SnSSe [P3m1], Sb substituting for Se, under -1.2% of biaxial strain in the (0001) plane, 1 in 9
functional: LDA
remark: doubtful
total spin magnetic moment of the cell: 0.000 μ_B
largest atomic spin magnetic moment: 0.000 μ_B

ordered Sn₀.₂₅Si₀.₂₅Ge₀.₅ [P3m1, trigonal]
functional: optB88-vdW
DOS within ~0.2 eV of EF: 0.038 states/eV per atom